Task: estimate the r²SCAN+SOC result for a Ca₅LaN₄(100) slab (space group C2/m, No. 12) (7.6 Å slab).
Answer: density of states within about 0.2 eV of the Fermi level 0.488 states/eV per atom

Task: estimate the PET-OMat-S (machine-learned potential) result for an In₈Sn₃(110) slab (space group C2/m, No. 12) (8.7 Å slab).
Answer: surface energy 0.32 J/m2

Task: estimate the r²SCAN+D3(BJ) result for a 2D sheet of MnRuSe₂ (space group P4̄m2, No. 115) (4-layer) (remark: doubtful).
Answer: magnetic moment 0.51 μB/atom

Q: What does rSCAN give for a Ca atom occupying a Ga lattice site in SC16 GaAs (1/16 substitution) (remark: doubtful: it includes the strain energy of another functional's geometry)?
A: The substitution energy is -0.61 eV.

Q: What does r2SCAN give for W substituting for Ni in V3Ni (space group Pm-3n) (1 in 8)?
A: The density of states within about 0.4 eV of the Fermi level is 1.151 states/eV per atom.

Task: estimate the r2SCAN result for Hg₃S₂Te (space group Cc, No. 9).
Answer: lattice constant a 7.517 Å, lattice constant b 13.07 Å, lattice constant c 7.514 Å, density 7.566 g/cm³, mean distance to the nearest neighbour 2.610 Å and β of the conventional cell 109.3 °

Q: What does r²SCAN-L give for a Cr atom occupying a Nb lattice site (site 2 of 2) in Nb₂C (space group Pnma, No. 62) (1/16 substitution)?
A: The density of states within about 0.4 eV of the Fermi level is 0.440 states/eV per atom.

Q: What does HISS+SOC give for an In₃BAs₂Sb₂(010) slab (space group Cm, No. 8) (4.2 Å slab)?
A: The computed band gap is 1.93 eV.

Task: estimate the PBEsol result for Ti₂Cu₃Si (space group P6₃/mmc, No. 194).
Answer: volume 13.0 Å³/atom

Task: estimate the HSE06 result for YAgS2 (space group C2).
Answer: formation energy -1.54 eV/atom

Task: estimate the r²SCAN+rVV10 result for a Sn atom occupying an Al lattice site in InAlTe₃ (space group R3m, No. 160) (1/7 substitution).
Answer: density of states within about 0.4 eV of the Fermi level 0.242 states/eV per atom

Task: estimate the r2SCAN result for a neutral Cu interstitial defect in IrCoPbO₆ (space group P312, No. 149) (27 atoms per supercell).
Answer: spin polarisation near the Fermi level -12.39 %, net spin moment of the cell 5.356 μB and largest spin moment on one atom 0.646 μB

Task: estimate the PBEsol result for the (010) surface of LaCO (space group C2/m) (5.9 Å film).
Answer: ionization potential 4.27 eV

Q: What does r2SCAN give for Ta substituting for Hf (site 1 of 2) in Hf2TiNbSi8 (space group Pm) (1 in 4)?
A: The substitution energy is 0.92 eV.

Task: estimate the HSE06 result for a Pd atom occupying a Ta lattice site (site 2 of 2) in TaSe₃ (space group P2₁/m, No. 11) (1/8 substitution) (remark: doubtful: it includes the strain energy of another functional's geometry).
Answer: substitution energy 3.47 eV

Q: What does PBEsol give for a film with its surfaces parallel to the (110) planes of Ca₅ZnIn₄ (thickness ~8 Å, Al replacing the outermost In atoms)?
A: The work function is 3.41 eV.